Calculated properties

HSE06+D3(BJ) predicts that NbPt₃S₆Se₂ in No. 156 has a computed E_gap of 0.0 eV.

r²SCAN predicts that Cd3SeTe2 in Pmm2 has a computed minimum direct band gap of 0.899 eV.